First-principles data

| crystal | system | method | effective coordination number of Hf | mean bond length at Hf sites [angstrom] | effective coordination number of O | mean bond length at O sites [angstrom] |
|---|---|---|---|---|---|---|
| orthorhombic Pca2₁ HfO2 | lattice-matched to the polar phase's (101) plane under +3% biaxial strain, in its own preferred orientation by energy | r2SCAN+rVV10 | 6.6 | 2.144 | 3.4 | 2.145 |